Computed values

In the lab, Te (P3121) shows a linear thermal expansion coefficient of -1.6 10⁻⁶/K (trigonal, single crystal, along c, 293 to 373 K).
Task: estimate the DFT (r2SCAN) result for trigonal tellurium (P3_121, #152) (remark: doubtful: two programs disagree under PBEsol).
Answer: α_c at room temperature -8.150 ppm/K